{"formula": "CeNI", "case": "2D sheet", "xc": "PBEsol", "E_vac − E_VBM [eV]": 6.00}
{"formula": "ScGeBiTe₄", "case": "2D sheet, both in-plane lattice constants changed by +0.75%", "xc": "PBEsol", "remark": "doubtful", "E_vac − E_VBM [eV]": 5.73}
{"formula": "Sn₅CdO₆", "case": "2D sheet, both in-plane lattice constants changed by +1.6%", "xc": "WC", "remark": "doubtful", "E_vac − E_VBM [eV]": 4.68}
{"formula": "YI₃", "case": "2D sheet, with the lattice vectors of NpI₃", "xc": "PBEsol+SOC", "E_vac − E_VBM [eV]": 5.63}
{"formula": "K₂O", "case": "2D sheet", "xc": "r²SCAN+rVV10", "E_vac − E_VBM [eV]": 1.70}
{"formula": "ordered AlTe₀.₅Se₀.₅", "case": "2D sheet", "xc": "HSE06", "remark": "doubtful", "E_vac − E_VBM [eV]": 5.94}
{"formula": "PbI2", "case": "sheet, +0.5% biaxial strain in its plane", "xc": "LDA", "E_vac − E_VBM [eV]": 6.41}
{"formula": "CdBr2", "case": "sheet", "xc": "r2SCAN", "E_vac − E_VBM [eV]": 7.63}